Within HSE06-D3//r2SCAN+rVV10, CoCp2 adsorbed on hydroxylated anatase TiO2(001), with 4.7 terminal OH per nm² (associative (non-dissociative) adsorption at 0.78 nm⁻²) (remark: not checked against measurements; the program warned about an electronic state; the gap nearly closes, so it's sensitive to the cell and method; the real surface's reconstruction is left out) is found to have an adsorption energy E_ads (negative = exothermic) of -0.80 eV. Within rev-vdW-DF2//r2SCAN+rVV10, RuCp2 adsorbed on Si(111), with one CH3 on each top Si atom (coverage 0.87 per nm², intact) (remark: not checked against measurements) is found to have an adsorption energy E_ads (negative = exothermic) of -0.34 eV. Within RPA@PBEsol//r2SCAN+rVV10, aniline adsorbed on amorphous HfO2 with 6.7 F per nm² (associative (non-dissociative) adsorption at 0.84 nm⁻²) (remark: not checked against measurements; one small patch, and a learned potential made the glass; the surface is metastable, as it has a lower form) is found to have an adsorption energy E_ads (negative = exothermic) of -1.44 eV. Within RPBE-D3//r2SCAN+rVV10, HfCp2Me2 adsorbed on diamond(100)-(2×1), with one H on each dimer atom (associative (non-dissociative) adsorption at 0.99 nm⁻²) (remark: not checked against measurements) is found to have an adsorption energy E_ads (negative = exothermic) of -0.59 eV. Within optB88-vdW//rev-vdW-DF2, Mo(110) with adsorbed CHCCCH (remark: the same calculation in rev-vdW-DF2 missed its lab check) is found to have an E_ads (negative if bound) of -5.48 eV and a formation energy referenced to gas-phase CH4 and H2 of 3.23 eV. Within r2SCAN+rVV10, atomic N adsorbed on TiN(111), with a full layer of NH in the places of the next N (surface coverage 1.08 /nm²) (remark: not checked against measurements; an idealized termination; a bond of the surface opens) is found to have an adsorption energy E_ads (negative = exothermic) of -3.37 eV and an adsorption energy per half N2 molecule consumed, free N2 as reference of 1.42 eV. Within ωB97M-V//r2SCAN+rVV10, H2O adsorbed on AlN(0001), with OH on three in four of the top Al atoms and H2O on the rest (coverage 1.00 per nm², intact) (remark: not checked against measurements; the slab has an unscreened polarization field; the surface is metastable, as it has a lower form) is found to have an adsorption energy E_ads (negative = exothermic) of -0.63 eV. Within optB88-vdW, H2S on clean C54-TiSi2(001) (associative (non-dissociative) adsorption at 0.64 nm⁻²) (remark: not checked against measurements; the thin slab distorts; the surface is metastable, as it has a lower form; at best metastable, as a reacted form is lower in r2SCAN+rVV10) is found to have an adsorption energy E_ads (negative = exothermic) of -0.93 eV. acetylacetone (enol) adsorbed on bare CoSi2(111), ending in a Si-Co-Si trilayer (associative (non-dissociative) adsorption at 0.91 nm⁻²) was studied in r2SCAN+rVV10 (remark: not checked against measurements), where its adsorption energy E_ads (negative = exothermic) equals -1.26 eV. Within rev-vdW-DF2, HF adsorbed on Ir(211) precovered with 14.6 F per nm² (1.09 nm² cell) (remark: this method missed its lab check on clean surfaces; an adsorbed state may be short-lived; the layer has a lower arrangement that the search missed) is found to have an E_ads (negative if bound) of -0.22 eV and a change in adsorption energy relative to the clean surface (positive = weaker binding) of 0.05 eV. tBuNH2 adsorbed on bare Ge(100), with buckled dimers (p(2×2)) (associative (non-dissociative) adsorption at 0.78 nm⁻²) was studied in RPBE-D3//r2SCAN+rVV10 (remark: the same calculation in r2SCAN+rVV10 missed its lab check), where its adsorption energy E_ads (negative = exothermic) equals -1.12 eV. AlMeCl2 adsorbed on bare RuAl(110) (associative (non-dissociative) adsorption at 1.00 nm⁻²) was studied in rev-vdW-DF2 (remark: the same calculation in r2SCAN+rVV10 missed its lab check; counts from the monomer, though the vapour can be largely dimers; at best metastable, as a reacted form is lower in r2SCAN+rVV10), where its adsorption energy E_ads (negative = exothermic) equals -2.14 eV. WF6 on an initially clean (110) surface of NiAl (associative (non-dissociative) adsorption at 1.08 nm⁻²) was studied in r2SCAN+rVV10 (remark: this method missed its lab check; partly dissociated, with a bond stretched by over 18%; at best metastable, as a reacted form is lower in r2SCAN+rVV10), where its adsorption energy E_ads (negative = exothermic) equals -1.78 eV. Within r2SCAN+rVV10//rev-vdW-DF2, Rh(111) with adsorbed RhF6 (remark: the same calculation in rev-vdW-DF2 missed its lab check; the energy of spin polarization is rev-vdW-DF2's; the slab's lower magnetic state isn't used) is found to have an E_ads (negative if bound) of -4.72 eV and a formation energy with Rh(s), HF(g) and H2(g) as reference states of 2.58 eV. CH4 adsorbed on hydroxylated bixbyite In2O3(111) with 3.4 × 10¹⁴ bridging OH per cm² (associative (non-dissociative) adsorption at 0.56 nm⁻²) was studied in ωB97M-V//r2SCAN+rVV10 (remark: not checked against measurements), where its adsorption energy E_ads (negative = exothermic) equals -0.30 eV. Cl2 adsorbed on a free monolayer of MoS2 (coverage 0.72 per nm², intact) was studied in r2SCAN+rVV10 (remark: not checked against measurements), where its adsorption energy E_ads (negative = exothermic) equals -0.26 eV.